Simulation summary

PBEsol on HSE06 geometries gives the (Lu$_\text{Hf}$–Ti$_\text{Hf}$) defect complex in monoclinic HfO$_2$ in P2$_1$/c (charge 0, spin 1/2, about C1 symmetry, nucleus: Hf with 7 O at 2.04 to 2.27 Å, 2.27 Å from the atom with the most spin) (remark: hardly checked against measurements for such a metal; the isotropic part lacks core polarization) an isotropic ¹⁷⁷Hf hyperfine coupling a of -10.2 MHz and an axial ¹⁷⁷Hf hyperfine coupling b (A∥ = a + 2b) of -0.35 MHz.